{"formula": "a free-standing (101) film of 6 cation layers cut from tetragonal (P42/nmc) Hf0.5Zr0.5O2", "case": "indexed on a 3.6 × 3.6 × 5.2 Å cell, Hf and Zr in alternate planes, bare, doped with 1 Ta for Hf and 1 N for O per 45 Å² cell, dopants in the outermost cation layer", "xc": "r2SCAN+rVV10", "remark": "not checked against measurements; the doped film is only metastable", "mean Δ bond vector, doped vs undoped, in cation layer 1 from the dopant-side face [Å]": 0.50, "mean Δ bond vector, doped vs undoped, in cation layer 2 from the dopant-side face [Å]": 0.40, "mean Δ bond vector, doped vs undoped, in cation layer 3 from the dopant-side face [Å]": 0.22, "mean Δ bond vector, doped vs undoped, in cation layer 4 from the dopant-side face [Å]": 0.08, "mean Δ bond vector, doped vs undoped, in cation layer 5 from the dopant-side face [Å]": 0.02, "mean Δ bond vector, doped vs undoped, in cation layer 6 from the dopant-side face [Å]": 0.02}
{"formula": "free-standing (-111) slab of monoclinic (P21/c) HfO2 with 6 cation layers", "case": "with 2 H2O taken up on each face, doped with 1 Al for Hf and 1 interstitial H per 44 Å² cell, dopants in the middle layers", "xc": "r2SCAN+rVV10", "remark": "not checked against measurements", "mean doping-induced bond-vector change in cation layer 1 from the surface, averaged over both faces [Å]": 0.01, "mean doping-induced bond-vector change in cation layer 2 from the surface, averaged over both faces [Å]": 0.04, "mean doping-induced bond-vector change in cation layer 3 from the surface, averaged over both faces [Å]": 0.15}
{"formula": "a free-standing (110) film of 6 cation layers cut from rutile (P42/mnm) TiO2", "case": "2×1 cell, bare, doped with 2 Lu for Ti and 1 O vacancy per 38 Å² cell, dopants in the outermost cation layer", "xc": "r2SCAN+rVV10", "remark": "not checked against measurements", "mean Δ bond vector, doped vs undoped, in cation layer 1 from the dopant-side face [Å]": 1.09, "mean Δ bond vector, doped vs undoped, in cation layer 2 from the dopant-side face [Å]": 0.28, "mean Δ bond vector, doped vs undoped, in cation layer 3 from the dopant-side face [Å]": 0.10, "mean Δ bond vector, doped vs undoped, in cation layer 4 from the dopant-side face [Å]": 0.05, "mean Δ bond vector, doped vs undoped, in cation layer 5 from the dopant-side face [Å]": 0.03, "mean Δ bond vector, doped vs undoped, in cation layer 6 from the dopant-side face [Å]": 0.01}
{"formula": "free-standing (001) slab of monoclinic (P21/c) Hf0.5Zr0.5O2 with 6 cation layers", "case": "Hf and Zr on alternating planes, 2×1 lateral cell, bare faces, 1 Zn_Hf + 1 V_O in each 53 Å² cell, dopants in the outermost cation plane of the face that had the lower vacuum level prior to doping", "xc": "r2SCAN+rVV10", "remark": "not checked against measurements", "dopant-induced mean bond-vector change of cation layer 1 (layers counted from the face with the higher vacuum level prior to doping) [Å]": 0.00, "dopant-induced mean bond-vector change of cation layer 2 (layers counted from the face with the higher vacuum level prior to doping) [Å]": 0.01, "dopant-induced mean bond-vector change of cation layer 3 (layers counted from the face with the higher vacuum level prior to doping) [Å]": 0.01, "dopant-induced mean bond-vector change of cation layer 4 (layers counted from the face with the higher vacuum level prior to doping) [Å]": 0.03, "dopant-induced mean bond-vector change of cation layer 5 (layers counted from the face with the higher vacuum level prior to doping) [Å]": 0.13, "dopant-induced mean bond-vector change of cation layer 6 (layers counted from the face with the higher vacuum level prior to doping) [Å]": 0.57}
{"formula": "free-standing (-111) slab of monoclinic (P21/c) ZrO2 with 6 cation layers", "case": "H2O-covered faces (2 per face), doped with 2 Al on Zr sites and 1 O vacancy per 44 Å² cell, dopants in the topmost cation layer", "xc": "r2SCAN+rVV10", "remark": "not checked against measurements; includes a lasting rearrangement of the host", "mean Δ bond vector, doped vs undoped, in cation layer 1 from the dopant-side face [Å]": 0.69, "mean Δ bond vector, doped vs undoped, in cation layer 2 from the dopant-side face [Å]": 0.10, "mean Δ bond vector, doped vs undoped, in cation layer 3 from the dopant-side face [Å]": 0.02, "mean Δ bond vector, doped vs undoped, in cation layer 4 from the dopant-side face [Å]": 0.01, "mean Δ bond vector, doped vs undoped, in cation layer 5 from the dopant-side face [Å]": 0.01, "mean Δ bond vector, doped vs undoped, in cation layer 6 from the dopant-side face [Å]": 0.01}
{"formula": "unsupported w-AlN(10-10) film (P6_3mc, 6 cation layers)", "case": "bare 3×2 supercell of 92 Å² with 1 Ga substituting for Al, dopants in cation layer 2 from the surface", "xc": "r2SCAN+rVV10", "remark": "not checked against measurements", "mean Δ bond vector, doped vs undoped, in cation layer 1 from the dopant-side face [Å]": 0.01, "mean Δ bond vector, doped vs undoped, in cation layer 2 from the dopant-side face [Å]": 0.02, "mean Δ bond vector, doped vs undoped, in cation layer 3 from the dopant-side face [Å]": 0.00, "mean Δ bond vector, doped vs undoped, in cation layer 4 from the dopant-side face [Å]": 0.00, "mean Δ bond vector, doped vs undoped, in cation layer 5 from the dopant-side face [Å]": 0.00, "mean Δ bond vector, doped vs undoped, in cation layer 6 from the dopant-side face [Å]": 0.00}
{"formula": "free-standing (101) slab of tetragonal (P42/nmc) HfO2 with 6 cation layers", "case": "Miller indices referred to the 3.6 × 3.6 × 5.2 Å cell, unpassivated, 1 La_Hf + 1 H_i per 45 Å² surface cell, dopants in the outermost cation layer", "xc": "r2SCAN+rVV10", "remark": "not checked against measurements; the doped film is only metastable", "mean Δ bond vector, doped vs undoped, in cation layer 1 from the dopant-side face [Å]": 0.36, "mean Δ bond vector, doped vs undoped, in cation layer 2 from the dopant-side face [Å]": 0.12, "mean Δ bond vector, doped vs undoped, in cation layer 3 from the dopant-side face [Å]": 0.05, "mean Δ bond vector, doped vs undoped, in cation layer 4 from the dopant-side face [Å]": 0.02, "mean Δ bond vector, doped vs undoped, in cation layer 5 from the dopant-side face [Å]": 0.01, "mean Δ bond vector, doped vs undoped, in cation layer 6 from the dopant-side face [Å]": 0.01}
{"formula": "vacuum-separated Hf0.5Zr0.5O2 (111) slab containing 6 cation planes and constructed from the non-centrosymmetric orthorhombic structure (space group Pca2_1)", "case": "polar axis c, Hf and Zr in alternate planes, with 1 × (OH⁻ added on the positive face and H⁺ added on the negative face), doped with 2 Y for Hf and 1 O vacancy per 45 Å² cell, dopants in the outermost cation layer at the polarization's positive face", "xc": "r2SCAN+rVV10", "remark": "not checked against measurements; includes a lasting rearrangement of the host", "mean bond-vector displacement upon doping in cation plane 1, counted from the positive polarization face [Å]": 0.51, "mean bond-vector displacement upon doping in cation plane 2, counted from the positive polarization face [Å]": 0.10, "mean bond-vector displacement upon doping in cation plane 3, counted from the positive polarization face [Å]": 0.03, "mean bond-vector displacement upon doping in cation plane 4, counted from the positive polarization face [Å]": 0.01, "mean bond-vector displacement upon doping in cation plane 5, counted from the positive polarization face [Å]": 0.00, "mean bond-vector displacement upon doping in cation plane 6, counted from the positive polarization face [Å]": 0.00}
{"formula": "unsupported w-GaN(0001) film (P6_3mc, 7 cation layers)", "case": "2×2 supercell, 3 OH⁻ added on the face P points toward and 3 H⁺ on the opposite face, 1 substitutional Sc_Ga per 35 Å² in the outermost cation layer of that opposite face", "xc": "r2SCAN+rVV10", "remark": "not checked against measurements", "mean bond-vector displacement upon doping in cation plane 1, counted from the positive polarization face [Å]": 0.00, "mean bond-vector displacement upon doping in cation plane 2, counted from the positive polarization face [Å]": 0.00, "mean bond-vector displacement upon doping in cation plane 3, counted from the positive polarization face [Å]": 0.00, "mean bond-vector displacement upon doping in cation plane 4, counted from the positive polarization face [Å]": 0.00, "mean bond-vector displacement upon doping in cation plane 5, counted from the positive polarization face [Å]": 0.01, "mean bond-vector displacement upon doping in cation plane 6, counted from the positive polarization face [Å]": 0.01}
{"formula": "vacuum-separated Hf0.5Zr0.5O2 (001) slab containing 6 cation planes and constructed from the non-centrosymmetric orthorhombic structure (space group Pca2_1)", "case": "polar axis c, Hf and Zr in alternate planes, 1×2 cell, with 2 × (OH⁻ added on the positive face and H⁺ added on the negative face), doped with 1 Ge for Hf per 53 Å² cell, dopants in the outermost cation layer at the polarization's positive face", "xc": "r2SCAN+rVV10", "remark": "not checked against measurements", "mean bond-vector displacement upon doping in cation plane 1, counted from the positive polarization face [Å]": 0.15, "mean bond-vector displacement upon doping in cation plane 2, counted from the positive polarization face [Å]": 0.07, "mean bond-vector displacement upon doping in cation plane 3, counted from the positive polarization face [Å]": 0.02, "mean bond-vector displacement upon doping in cation plane 4, counted from the positive polarization face [Å]": 0.01, "mean bond-vector displacement upon doping in cation plane 5, counted from the positive polarization face [Å]": 0.00, "mean bond-vector displacement upon doping in cation plane 6, counted from the positive polarization face [Å]": 0.00}
{"formula": "vacuum-separated Hf0.5Zr0.5O2 (001) slab containing 6 cation planes and constructed from the non-centrosymmetric orthorhombic structure (space group Pca2_1)", "case": "polar axis c, Hf and Zr in alternate planes, 1×2 cell, with 2 × (OH⁻ added on the positive face and H⁺ added on the negative face), doped with 1 Ti for Hf per 53 Å² cell, dopants in the outermost cation layer at the polarization's positive face", "xc": "r2SCAN+rVV10", "remark": "not checked against measurements", "mean bond-vector displacement upon doping in cation plane 1, counted from the positive polarization face [Å]": 0.10, "mean bond-vector displacement upon doping in cation plane 2, counted from the positive polarization face [Å]": 0.04, "mean bond-vector displacement upon doping in cation plane 3, counted from the positive polarization face [Å]": 0.01, "mean bond-vector displacement upon doping in cation plane 4, counted from the positive polarization face [Å]": 0.01, "mean bond-vector displacement upon doping in cation plane 5, counted from the positive polarization face [Å]": 0.00, "mean bond-vector displacement upon doping in cation plane 6, counted from the positive polarization face [Å]": 0.00}
{"formula": "free-standing (-111) slab of monoclinic (P21/c) HfO2 with 6 cation layers", "case": "clean surfaces, 1 Be substituting for Hf and 1 O vacancy per 44 Å² cell, dopants in the subsurface (second) cation layer", "xc": "r2SCAN+rVV10", "remark": "not checked against measurements; includes a move of the O vacancy to the surface", "mean Δ bond vector, doped vs undoped, in cation layer 1 from the dopant-side face [Å]": 0.90, "mean Δ bond vector, doped vs undoped, in cation layer 2 from the dopant-side face [Å]": 0.52, "mean Δ bond vector, doped vs undoped, in cation layer 3 from the dopant-side face [Å]": 0.13, "mean Δ bond vector, doped vs undoped, in cation layer 4 from the dopant-side face [Å]": 0.05, "mean Δ bond vector, doped vs undoped, in cation layer 5 from the dopant-side face [Å]": 0.02, "mean Δ bond vector, doped vs undoped, in cation layer 6 from the dopant-side face [Å]": 0.01}
{"formula": "a free-standing (100) film of 6 cation layers cut from polar orthorhombic (Pca21) HfO2", "case": "polar axis c, 1×2 cell, bare, doped with 1 Ba for Hf and 1 O vacancy per 51 Å² cell, dopants in the outermost cation layer", "xc": "r2SCAN+rVV10", "remark": "not checked against measurements; the doped film is only metastable", "mean Δ bond vector, doped vs undoped, in cation layer 1 from the dopant-side face [Å]": 0.70, "mean Δ bond vector, doped vs undoped, in cation layer 2 from the dopant-side face [Å]": 0.26, "mean Δ bond vector, doped vs undoped, in cation layer 3 from the dopant-side face [Å]": 0.07, "mean Δ bond vector, doped vs undoped, in cation layer 4 from the dopant-side face [Å]": 0.03, "mean Δ bond vector, doped vs undoped, in cation layer 5 from the dopant-side face [Å]": 0.02, "mean Δ bond vector, doped vs undoped, in cation layer 6 from the dopant-side face [Å]": 0.01}
{"formula": "I41/amd TiO2 (anatase) as a freestanding (101) slab 6 cation layers thick", "case": "2×1 supercell, non-passivated, 1 Be_Ti and 1 V_O in each 39 Å² cell, dopants placed in the interior (middle) layers", "xc": "r2SCAN+rVV10", "remark": "not checked against measurements", "mean doping-induced bond-vector change in cation layer 1 from the surface, averaged over both faces [Å]": 0.03, "mean doping-induced bond-vector change in cation layer 2 from the surface, averaged over both faces [Å]": 0.08, "mean doping-induced bond-vector change in cation layer 3 from the surface, averaged over both faces [Å]": 0.36}
{"formula": "vacuum-separated ZrO2 (001) slab containing 6 cation planes and constructed from the non-centrosymmetric orthorhombic structure (space group Pca2_1)", "case": "polar c axis, 1×2 supercell, 2 OH⁻ adsorbed on the positive surface and as many H⁺ on the negative, 2 Dy substituting for Zr and 1 O vacancy, all per 53 Å² cell, dopants in the central layers", "xc": "r2SCAN+rVV10", "remark": "not checked against measurements; the doped film is only metastable", "mean bond-vector displacement upon doping in cation plane 1, counted from the positive polarization face [Å]": 0.03, "mean bond-vector displacement upon doping in cation plane 2, counted from the positive polarization face [Å]": 0.05, "mean bond-vector displacement upon doping in cation plane 3, counted from the positive polarization face [Å]": 0.17, "mean bond-vector displacement upon doping in cation plane 4, counted from the positive polarization face [Å]": 0.34, "mean bond-vector displacement upon doping in cation plane 5, counted from the positive polarization face [Å]": 0.52, "mean bond-vector displacement upon doping in cation plane 6, counted from the positive polarization face [Å]": 0.49}
{"formula": "free-standing (-111) slab of monoclinic (P21/c) ZrO2 with 6 cation layers", "case": "bare, 1 Y_Zr + 1 H_i per 44 Å² cell, dopants in the second cation layer", "xc": "r2SCAN+rVV10", "remark": "not checked against measurements", "mean Δ bond vector, doped vs undoped, in cation layer 1 from the dopant-side face [Å]": 0.05, "mean Δ bond vector, doped vs undoped, in cation layer 2 from the dopant-side face [Å]": 0.13, "mean Δ bond vector, doped vs undoped, in cation layer 3 from the dopant-side face [Å]": 0.08, "mean Δ bond vector, doped vs undoped, in cation layer 4 from the dopant-side face [Å]": 0.03, "mean Δ bond vector, doped vs undoped, in cation layer 5 from the dopant-side face [Å]": 0.01, "mean Δ bond vector, doped vs undoped, in cation layer 6 from the dopant-side face [Å]": 0.01}
{"formula": "free-standing (001) slab of monoclinic (P21/c) ZrO2 with 6 cation layers", "case": "p(2×1), clean surfaces, 1 La on Zr sites plus 1 H interstitial per 54 Å², dopants one cation layer below the surface", "xc": "r2SCAN+rVV10", "remark": "not checked against measurements", "mean Δ bond vector, doped vs undoped, in cation layer 1 from the dopant-side face [Å]": 0.19, "mean Δ bond vector, doped vs undoped, in cation layer 2 from the dopant-side face [Å]": 0.21, "mean Δ bond vector, doped vs undoped, in cation layer 3 from the dopant-side face [Å]": 0.10, "mean Δ bond vector, doped vs undoped, in cation layer 4 from the dopant-side face [Å]": 0.04, "mean Δ bond vector, doped vs undoped, in cation layer 5 from the dopant-side face [Å]": 0.02, "mean Δ bond vector, doped vs undoped, in cation layer 6 from the dopant-side face [Å]": 0.01}
{"formula": "free-standing (-111) slab of monoclinic (P21/c) Hf0.5Zr0.5O2 with 6 cation layers", "case": "plane-by-plane Hf–Zr alternation, no passivation, Lu_Hf ×2 and V_O ×1 per 44 Å², dopants in the outermost cation plane", "xc": "r2SCAN+rVV10", "remark": "not checked against measurements", "mean Δ bond vector, doped vs undoped, in cation layer 1 from the dopant-side face [Å]": 0.41, "mean Δ bond vector, doped vs undoped, in cation layer 2 from the dopant-side face [Å]": 0.07, "mean Δ bond vector, doped vs undoped, in cation layer 3 from the dopant-side face [Å]": 0.02, "mean Δ bond vector, doped vs undoped, in cation layer 4 from the dopant-side face [Å]": 0.01, "mean Δ bond vector, doped vs undoped, in cation layer 5 from the dopant-side face [Å]": 0.00, "mean Δ bond vector, doped vs undoped, in cation layer 6 from the dopant-side face [Å]": 0.00}
{"formula": "I41/amd TiO2 (anatase) as a freestanding (101) slab 6 cation layers thick", "case": "2 In_Ti and 1 V_O in a bare 2×1 cell of 39 Å², dopants in the first subsurface cation layer", "xc": "r2SCAN+rVV10", "remark": "not checked against measurements", "mean Δ bond vector, doped vs undoped, in cation layer 1 from the dopant-side face [Å]": 0.35, "mean Δ bond vector, doped vs undoped, in cation layer 2 from the dopant-side face [Å]": 0.47, "mean Δ bond vector, doped vs undoped, in cation layer 3 from the dopant-side face [Å]": 0.11, "mean Δ bond vector, doped vs undoped, in cation layer 4 from the dopant-side face [Å]": 0.05, "mean Δ bond vector, doped vs undoped, in cation layer 5 from the dopant-side face [Å]": 0.02, "mean Δ bond vector, doped vs undoped, in cation layer 6 from the dopant-side face [Å]": 0.01}
{"formula": "free-standing (-111) slab of monoclinic (P21/c) Hf0.5Zr0.5O2 with 6 cation layers", "case": "Hf and Zr in alternate planes, with 2 H2O taken up on each face, doped with 2 La for Hf and 1 O vacancy per 44 Å² cell, dopants in the middle layers", "xc": "r2SCAN+rVV10", "remark": "not checked against measurements; sensitive to the arrangement of H", "dopant-induced mean bond-vector change of cation layer 1 (layers counted from the face with the higher vacuum level prior to doping) [Å]": 0.02, "dopant-induced mean bond-vector change of cation layer 2 (layers counted from the face with the higher vacuum level prior to doping) [Å]": 0.04, "dopant-induced mean bond-vector change of cation layer 3 (layers counted from the face with the higher vacuum level prior to doping) [Å]": 0.24, "dopant-induced mean bond-vector change of cation layer 4 (layers counted from the face with the higher vacuum level prior to doping) [Å]": 0.64, "dopant-induced mean bond-vector change of cation layer 5 (layers counted from the face with the higher vacuum level prior to doping) [Å]": 0.18, "dopant-induced mean bond-vector change of cation layer 6 (layers counted from the face with the higher vacuum level prior to doping) [Å]": 0.10}
{"formula": "substrate-free alpha-Al2O3 film (R-3c corundum) with (01-12) orientation and 8 layers of cations", "case": "(hkl) relative to a 4.8 Å × 4.8 Å × 13.0 Å cell, 2 × 2 in-plane supercell, adsorbate-free, 1 Y on Al sites per 97 Å² cell, dopants in the slab's central layers", "xc": "r2SCAN+rVV10", "remark": "not checked against measurements", "mean doping-induced bond-vector change in cation layer 1 from the surface, averaged over both faces [Å]": 0.01, "mean doping-induced bond-vector change in cation layer 2 from the surface, averaged over both faces [Å]": 0.01, "mean doping-induced bond-vector change in cation layer 3 from the surface, averaged over both faces [Å]": 0.05, "mean doping-induced bond-vector change in cation layer 4 from the surface, averaged over both faces [Å]": 0.08}